Simulation summary

When the neutral point defect V_{Hf} in HfTa2NbC4 in Cmmm, no. 65 (supercell of 32 atoms) is calculated with r2SCAN+rVV10, the N(E) within ~0.4 eV of E_F is 0.254 states/eV per atom.
When MgZnCl4 in C2/m, no. 12 is calculated with PBE+D3(BJ), the m_e* is 0.47 mₑ.